Computed values

Calculations on tetragonal Na₃AsS₄ (sodium tetrathioarsenate) (space group I4̄2m) with TASK (remark: doubtful) yield a m_e* of 2.37 m0. Calculations on hexagonal Al₄SiC₄ with r²SCAN-L yield a m_e* of 0.34 m0. With HSE06+D3, we obtain for monoclinic C6 N6 S3 (space group P2₁) (at p = 2 GPa) a m_e* of 1.22 m0. Calculations on Sr2AuO2I (space group R-3m) with LAK yield a m_e* of 0.61 m0. With GFN1-xTB (tight binding), we obtain for orthorhombic Cd1 Cl8 Cu4 Hg1 (space group Amm2) a m_e* of 0.50 m0. Calculations on tetragonal Cd1 Mg2 Te4 Zn1 (space group I4̄2m) (+2% isotropic strain within the (001) plane) with r²SCAN yield a m_e* of 0.16 m0. Calculations on rhombohedral Li7 Nb1 O6 (space group R3) with r²SCAN yield a m_e* of 2.79 m0. With rev-vdW-DF2, we obtain for SnBr2 (space group Pnma) (+3% uniaxial strain along [001], other dimensions held) a m_e* of 0.55 m0. Calculations on Cs2TlAlCl6 (space group Fm-3m) (-0.75% biaxial strain in the (111) plane) with HSE (remark: doubtful) yield a m_e* of 0.44 m0. With HSE, we obtain for tetragonal Ca1 In2 Te4 (space group I422) (-4.5% isotropic strain within the (001) plane) a m_e* of 0.26 m0. Calculations on tetragonal Br2 Cl4 K2 Mn1 (space group I4/mmm) (uniaxially strained by +1.2% along [001]) with r²SCAN yield a m_e* of 0.67 m0. Calculations on triclinic O4 Se1 Te1 (space group P1̄) with r²SCAN+D3(BJ) yield a m_e* of 1.57 m0. Calculations on monoclinic Ga3 In2 P4 Sb1 (space group Cm) (uniaxially strained by +2.4% along [010]) with GGA-PBEsol yield a m_e* of 0.06 m0. Calculations on TlGeBiI6 (space group P312) (on the lattice of CsGeBiI6) with HSE yield a m_e* of 0.38 m0. Calculations on monoclinic La1 O6 Sr2 Ta1 (space group C2/m) ((001) in-plane biaxial strain of -3%, no out-of-plane cell relaxation) with r²SCAN yield a m_e* of 0.76 m0. With r²SCAN, we obtain for orthorhombic Al1 Ga1 In6 P8 (space group Amm2) a m_e* of 0.10 m0. With MGGAC, we obtain for cubic K1 Rb1 Te1 Zn1 (space group F4̄3m) (using the RbKHgTe cell parameters) (remark: doubtful) a m_e* of 0.46 m0. With r²SCAN-L, we obtain for monoclinic Ba₂SiO₄ (dibarium silicate) (space group P2₁/m) ((100) in-plane biaxial strain of -3.6%, no out-of-plane cell relaxation) (remark: doubtful) a m_e* of 1.13 m0. Calculations on monoclinic C₄H₄N₈ (space group P2₁/c) (at p = 1 GPa) with r²SCAN+D4 yield a m_e* of 1.51 m0. Calculations on tetragonal As2 Ba1 Ca4 P2 Sr1 (space group I4mm) with AK13 yield a m_e* of 0.62 m0. With v2-sregTM, we obtain for HgSe (space group Pnma) (remark: doubtful) a m_e* of 0.32 m0. In experiments on HgSe (zinc blende, F-43m), the electron mass is 0.03 m_e. Calculations on YCuSn2S4 (space group P2/m) with r²SCAN yield a m_e* of 0.58 m0. Calculations on rhombohedral Ge1 La2 Mg1 O6 (space group R3̄) ((0001) in-plane biaxial strain of -3%, no out-of-plane cell relaxation) with WC yield a m_e* of 1.18 m0. Calculations on tetragonal Al2 Se1 Sn1 (space group I4̄2d) with WC yield a m_e* of 0.08 m0.